DFT results

| compound | symmetry | theory | result |
|---|---|---|---|
| Hf3CrCo8 | R3m | r2SCAN | occupation n_5d per Hf atom 3.2; normalized first moment of the occupied Hf 5d projected density of states about E_F -2.74 eV; occupation n_3d per Cr atom 5.1; normalized first moment of the occupied Cr 3d projected density of states about E_F -1.59 eV; occupation n_3d per Co atom 7.8; normalized first moment of the occupied Co 3d projected density of states about E_F -2.54 eV |
| hexagonal Ti6MnAl2 | P-62m | r2SCAN | occupation n_3d per Ti atom 2.9; normalized first moment of the occupied Ti 3d projected density of states about E_F -1.26 eV; occupation n_3d per Mn atom 5.8; normalized first moment of the occupied Mn 3d projected density of states about E_F -2.27 eV; occupation n_3p per Al atom 2.6; normalized first moment of the occupied Al 3p projected density of states about E_F -2.25 eV |
| rhombohedral Ir3Ga2S2 | R-3m | r2SCAN | occupation n_3p per S atom 4.3; normalized first moment of the occupied S 3p projected density of states about E_F -4.94 eV |
| monoclinic Rb2NaIn3Br6 | C2/m | r2SCAN+rVV10 | occupation n_4p per Rb atom 6.0; VBM-referenced center of mass of the occupied Rb 4p partial DOS -10.16 eV; occupation n_5s per In atom 1.9; VBM-referenced center of mass of the occupied In 5s partial DOS -2.30 eV; occupation n_5p per In atom 0.8; occupation n_4p per Br atom 5.6 |